Simulation summary

Compound & Symmetry & Case & Theory & Remark & Result \\
\hline
Rb2Cd2OSe2 & C2/m & (010) surface, 4.3 Å film & DFT-PBEsol & - & surface formation energy 0.4 J/m2 \\
TiRhCoZn & F-43m & (110) surface, 4.2 Å film & DFT-r2SCAN & - & work function φ 4.5 eV \\
SrUSe2O8 & P-1 & neutral O vacancy (site 3 of 8), 24-atom cell, from the pure elements & SevenNet-0 (machine-learned potential) & - & energy of formation 2.4 eV \\
Fe2La3Sn7 & P2/m, No. 10 & Y_La center (next to 4 Fe and 10 Sn), substitution level 1/6 & DFT-PBEsol & doubtful & total magnetic moment per cell 3.524 μ_B; maximum local spin moment 0.958 μ_B \\